Computed values

A H–Si defect pair (H_i–Si_Ga) in ZB GaAs (charge +1, spin 1/2, about C3v symmetry, nucleus: As with 4 Ga at 2.43 to 2.46 Å, 3.66 Å from the atom with the most spin, mean of 3 alike) was studied in DD-PBE0 on HSE06 geometries (remark: this charge is never the stable one), where its eQV_zz/h at the ⁷⁵As nucleus equals -6.59 MHz and its net spin within the atom's Voronoi cell equals 0.022 electrons.

As on O's site in bixbyite In2O3 (space group Ia-3) (charge +2, spin 1/2, about C1 symmetry, nucleus: As with 1 O at 1.79 Å and 3 In at 2.43 to 2.76 Å, part of the defect and with the most spin) was studied in PBEsol on HSE06 geometries (remark: this charge is never the stable one), where its eQV_zz/h at the ⁷⁵As nucleus equals -265 MHz and its net spin within the atom's Voronoi cell equals 0.517 electrons.

A vanadium dopant on a Si site next to an As dopant on a Si site in 4H-SiC (4H polytype, charge +1, spin 1/2, on the hexagonal site of Si and the quasi-cubic site of Si, about Cs symmetry, nucleus: As with 4 C at 1.91 to 1.93 Å, part of the defect, 3.17 Å from the atom with the most spin) was studied in DFT-HSE06, where its eQV_zz/h at the ⁷⁵As nucleus equals -11.2 MHz, its nuclear quadrupole coupling asymmetry η equals 0.39, its net spin within the atom's Voronoi cell equals 0.014 electrons, its integrated s spin density inside the atomic PAW sphere equals 0.005 electrons and its p-projected spin magnetization within the atom's PAW sphere equals 0.009 electrons.

A S–As defect pair (S_O–As_Si) in quartz (SiO2) (space group P3221, #154) (charge 0, spin 1/2, about C1 symmetry, nucleus: As with 3 O at 1.75 to 1.79 Å and 1 S at 2.34 Å, part of the defect, 2.34 Å from the atom with the most spin) was studied in r2SCAN on HSE06 geometries, where its eQV_zz/h at the ⁷⁵As nucleus equals -104 MHz and its net spin within the atom's Voronoi cell equals 0.274 electrons.